Calculated properties

1. rhombohedral LaAg$_2$Zn (space group R-3m): N12 DOS within ~0.2 eV of E$_F$ 0.768 states/eV per atom, Fermi velocity averaged over the Fermi surface 4.279 10⁵ m/s
2. Hf6PtAl2 (space group P-62m), at 6 GPa: OFR2 DOS within ~0.2 eV of E$_F$ 0.787 states/eV per atom
3. orthorhombic nickel monoaluminide (NiAl) (space group Pmmn): r²SCAN+SOC DOS within ~0.2 eV of E$_F$ 0.470 states/eV per atom, Fermi velocity averaged over the Fermi surface 5.228 10⁵ m/s
4. tetragonal Pt$_2$AgCu$_3$ (space group P4/mmm): HSE06 DOS within ~0.2 eV of E$_F$ 0.275 states/eV per atom
5. orthorhombic SrCaIr$_4$Ge$_4$ (space group Cmmm): LDA DOS within ~0.2 eV of E$_F$ 0.275 states/eV per atom
6. monoclinic strontium tetrasulfide (SrS$_4$) (space group P2/m): TM (remark: doubtful) DOS within ~0.2 eV of E$_F$ 0.450 states/eV per atom
7. CoPd2Ni (space group P4/mmm): r²SCAN+SOC DOS within ~0.2 eV of E$_F$ 1.031 states/eV per atom, maximum site-projected spin moment 2.190 Bohr magnetons, magnitude of the largest atomic orbital magnetic moment 0.085 Bohr magnetons
8. tetragonal Cu$_3$Ag (space group I4/mmm), on the lattice of Pd3Ag: HSE06 DOS within ~0.2 eV of E$_F$ 0.246 states/eV per atom, Fermi velocity averaged over the Fermi surface 13.66 10⁵ m/s
9. CrB-type YSi (space group Cmcm), +1.6% uniaxial strain along [100]: LDA DOS within ~0.2 eV of E$_F$ 0.519 states/eV per atom, Fermi velocity averaged over the Fermi surface 4.374 10⁵ m/s, strain energy 2.383 meV per atom, axial stress under uniaxial loading (tensile positive) 2.332 GPa
10. tetragonal ZrIr$_2$Pd (space group P4/mmm): BEEF-vdW DOS within ~0.2 eV of E$_F$ 0.767 states/eV per atom, Fermi velocity averaged over the Fermi surface 4.320 10⁵ m/s, polarization-averaged intraband plasma energy 5.366 eV, in-plane Drude plasma frequency 5.601 eV, Drude plasma frequency for light polarized along c 4.862 eV, product of resistivity and electron mean free path, averaged over directions 9.045 10⁻¹⁶ Ω m²
11. hexagonal dinickel germanide (Ni$_2$Ge) (space group P6$_3$/mmc): HSE06 DOS within ~0.2 eV of E$_F$ 0.415 states/eV per atom
12. 2H-silver, +2% biaxial strain in the (11-20) plane: PBEsol DOS within ~0.2 eV of E$_F$ 0.282 states/eV per atom, Fermi velocity averaged over the Fermi surface 13.43 10⁵ m/s, strain energy 7.924 meV per atom, mean in-plane stress σ$_∥$ (positive = tensile) 3.808 GPa
13. cubic NiSiP (space group F-43m): PBEsol DOS within ~0.2 eV of E$_F$ 0.584 states/eV per atom, Fermi velocity averaged over the Fermi surface 5.277 10⁵ m/s, polarization-averaged intraband plasma energy 6.098 eV, product of resistivity and electron mean free path, averaged over directions 8.153 10⁻¹⁶ Ω m²
14. tetragonal Mo$_2$Ag$_2$Cu (space group I4mm), at 4 GPa: HSE12s+SOC DOS within ~0.2 eV of E$_F$ 0.556 states/eV per atom
15. hexagonal titanium monosulfide (TiS) (space group P-6m2), +0.75% shear strain between [1-100] and [0001]: GFN1-xTB (tight binding) DOS within ~0.2 eV of E$_F$ 2.170 states/eV per atom, Fermi velocity averaged over the Fermi surface 0.591 10⁵ m/s, strain energy 0.167 meV per atom, tangential stress 0.358 GPa
16. tetragonal HfZr$_2$Cu (space group P4/mmm), +1.6% biaxial strain in the (001) plane, other dimensions held: r²SCAN+SOC DOS within ~0.2 eV of E$_F$ 0.821 states/eV per atom, Fermi velocity averaged over the Fermi surface 2.669 10⁵ m/s, strain energy 7.577 meV per atom, mean in-plane stress σ$_∥$ (positive = tensile) 3.608 GPa
17. orthorhombic HfMo$_2$N$_2$ (space group Immm), on the lattice of HfTi2N2: HISS+SOC DOS within ~0.2 eV of E$_F$ 0.291 states/eV per atom
18. hexagonal Ni$_2$Co$_3$Pd (space group P-6m2), -1.5% biaxial strain in the (11-20) plane: optB88-vdW DOS within ~0.2 eV of E$_F$ 1.107 states/eV per atom, degree of spin polarisation around E$_F$ -71.94 %, maximum site-projected spin moment 1.740 Bohr magnetons
19. orthorhombic ZrRh (space group Pnma): rMS-RPBEl DOS within ~0.2 eV of E$_F$ 0.522 states/eV per atom
20. C15 TiCo$_2$, +1% biaxial strain in the (110) plane: r2SCAN DOS within ~0.2 eV of E$_F$ 1.361 states/eV per atom, strain energy 3.209 meV per atom, mean in-plane stress σ$_∥$ (positive = tensile) 4.148 GPa
21. orthorhombic NbW (space group Cmmm), at 5 GPa: LDA DOS within ~0.2 eV of E$_F$ 0.595 states/eV per atom, Fermi velocity averaged over the Fermi surface 7.855 10⁵ m/s
22. tetragonal WPtRu (space group P4/nmm): GAM DOS within ~0.2 eV of E$_F$ 0.677 states/eV per atom
23. WC-type tungsten mononitride, +1.8% shear strain between [1-100] and [11-20]: rMS-RPBEl DOS within ~0.2 eV of E$_F$ 0.500 states/eV per atom, Fermi velocity averaged over the Fermi surface 7.308 10⁵ m/s, strain energy 2.569 meV per atom, tangential stress 4.393 GPa
24. rhombohedral Zr$_2$W$_2$C$_3$ (space group R-3m): LDA DOS within ~0.2 eV of E$_F$ 0.371 states/eV per atom
25. rhombohedral VW$_2$N$_3$ (space group R32): r2SCAN DOS within ~0.2 eV of E$_F$ 0.518 states/eV per atom, polarization-averaged intraband plasma energy 6.261 eV, in-plane Drude plasma frequency 6.093 eV, Drude plasma frequency for light polarized along c 6.584 eV, product of resistivity and electron mean free path, averaged over directions 6.712 10⁻¹⁶ Ω m², ρλ figure of merit for basal-plane transport 7.078 10⁻¹⁶ Ω m²
26. TaRh2B4 (space group Immm), -0.75% uniaxial strain along [001]: r2SCAN DOS within ~0.2 eV of E$_F$ 0.208 states/eV per atom, strain energy 0.776 meV per atom, axial stress under uniaxial loading (tensile positive) -3.543 GPa
27. orthorhombic HfWAu$_8$ (space group Cmmm): vdW-DF-cx DOS within ~0.2 eV of E$_F$ 0.532 states/eV per atom
28. cubic MnFe$_2$Si (space group Fm-3m), -1.6% biaxial strain in the (110) plane: MVS DOS within ~0.2 eV of E$_F$ 0.918 states/eV per atom, Fermi velocity averaged over the Fermi surface 3.116 10⁵ m/s, degree of spin polarisation around E$_F$ -33.33 %, maximum site-projected spin moment 2.544 Bohr magnetons
29. tetragonal Mn$_2$AuGe (space group P4/mmm): AM05 DOS within ~0.2 eV of E$_F$ 0.608 states/eV per atom, Fermi velocity averaged over the Fermi surface 2.944 10⁵ m/s, degree of spin polarisation around E$_F$ -26.13 %, maximum site-projected spin moment 2.644 Bohr magnetons
30. tetragonal TiCuAl$_2$ (space group P4/mmm): LDA DOS within ~0.2 eV of E$_F$ 0.446 states/eV per atom, Fermi velocity averaged over the Fermi surface 4.650 10⁵ m/s
31. orthorhombic La$_4$CuIn$_3$ (space group Pmm2), +0.5% uniaxial strain along [010]: r²SCAN+D3(BJ) DOS within ~0.2 eV of E$_F$ 0.808 states/eV per atom, strain energy 0.087 meV per atom, axial stress under uniaxial loading (tensile positive) 0.191 GPa
32. GaAl3N3As (space group P3m1), -2.4% biaxial strain in the (0001) plane: HSE12s DOS within ~0.2 eV of E$_F$ 0.112 states/eV per atom, mean in-plane stress σ$_∥$ (positive = tensile) -7.963 GPa